Simulation summary

| formula | symmetry | experimental value | method | result |
|---|---|---|---|---|
| Al2SiO5 | I41/amd | Al2SiO5 (sillimanite, Pnma): thermal conductivity = 9.1 W/(m K) (dense, approximate) | Boltzmann equation in r2SCAN | ratio of coherence conductivity κc to total lattice thermal conductivity κL at room temperature (BTE with the r2SCAN functional) 5.43 %; r2SCAN Boltzmann-transport lattice thermal conductivity anisotropy (highest/lowest direction) at room temperature 2.47; r2SCAN BTE phonon thermal conductivity κph in the direction of poorest heat conduction at room temperature 9.67 W/(m K); mean relative phonon linewidth at room temperature (BTE, r2SCAN) 1.60 %; Tr(κL)/3 (r2SCAN, T = 300 K) 19.13 W/(m K) |
| AgCuZnSiTe₄ | I4̄, tetragonal | - | Boltzmann equation in r2SCAN+rVV10 | ratio of coherence conductivity κc to total lattice thermal conductivity κL at room temperature (BTE with the r2SCAN functional) 3.01 %; r2SCAN Boltzmann-transport lattice thermal conductivity anisotropy (highest/lowest direction) at room temperature 1.27; r2SCAN BTE phonon thermal conductivity κph in the direction of poorest heat conduction at room temperature 2.34 W/(m K); mean relative phonon linewidth at room temperature (BTE, r2SCAN) 2.00 %; average lattice thermal conductivity at room temperature from the Boltzmann transport equation with r2SCAN 2.76 W/(m K) |